[r2SCAN+rVV10 with HSE06 band edges] GaSe/WS2 van der Waals heterostructure: conduction band offset (top layer relative to the bottom layer) = 0.433 eV
[DFT-r2SCAN] Y2GaGe6 in C2/m, monoclinic, no spin: ΔHf = -0.40 eV/atom
[r2SCAN+rVV10] WSSe on ZnPS3: interlayer binding energy per unit area = 15.9 meV/Å², interlayer spacing = 3.55 Å, dipole-induced potential step at the interface = 0.0470 eV
[r2SCAN+rVV10] fcc Cu(110) deposited on orthorhombic NaAlF4(010) (remark: this method failed a lab check: work of separation): separation work = 0.567 J/m^2